{"compound": "Ge2Po", "space_group": "Cmcm", "method": "r2SCAN+D4", "density [g/cm³]": 6.78, "energy above competing phases [meV/atom]": 85, "states at Fermi level [per eV per atom]": 0.178}